Calculated properties

## NaMoCl6 in R-3
PBEsol+SOC results
net magnetic moment μ: 0.12 μ_B/atom

## manganese germanide Mn₂Ge in P6₃/mmc, applied [0001]–[112̄0] shear of +1.5%
r2SCAN+rVV10 results
net magnetic moment μ: 2.11 μ_B/atom

## Pt₃Ni₂In intermetallic in P4/mmm
vdW-DF-C09 results
net magnetic moment μ: 0.21 μ_B/atom

## sodium cobalt fluoride NaCoF₆ in R3̄, in the unit cell of NaIrF₆
r²SCAN results
net magnetic moment μ: 0.25 μ_B/atom

## TiCo₃Al₂ intermetallic in P4/mmm
PBEsol+SOC results
net magnetic moment μ: 0.07 μ_B/atom

## NiIr2 in P-3m1, on the lattice of RuIr2
optB88-vdW results
net magnetic moment μ: 0.14 μ_B/atom

## FeAl in Pm-3m
LDA results
net magnetic moment μ: 0.33 μ_B/atom

## TiAu₂ intermetallic in I4/mmm, under biaxial strain of +2.4% in the (100) plane, other dimensions fixed
r²SCAN results
net magnetic moment μ: 0.21 μ_B/atom

## Mn₂FeZn intermetallic in F4̄3m
LDA results
net magnetic moment μ: 1.55 μ_B/atom

## Er2 O2 Sb1 in I4/mmm, in the unit cell of La₂SbO₂
MS1 results
net magnetic moment μ: 1.13 μ_B/atom

## ReFe2Ni in P4/mmm, at 2.5 GPa
SOGGA results
remark: doubtful: it relaxed to a cell whose proportions differ from the given one's by over 8%
net magnetic moment μ: 0.27 μ_B/atom

## strontium magnesium cobalt silicide SrMgCo₂Si₂ in P3̄m1
LDA results
net magnetic moment μ: 0.00 μ_B/atom